Calculated properties

compound & symmetry & functional & volume [Å³/atom] \\
\hline
GeAs (germanium monoarsenide) & P3m1 & r²SCAN+D4 & 23.0 \\
KOH·3H$_2$O & Amm2 & r²SCAN+rVV10 & 9.0 \\